Computed values

According to HSE, the H2 interstitial in amorphous Ga-Zn oxide with a cation ratio of Ga:Zn = 2:1 (remark: a learned potential made the glass; not checked against measurements) has a standard deviation across sites next to voids of the minimum single-jump diffusion barrier of H2 (q = 0) of 0.38 eV.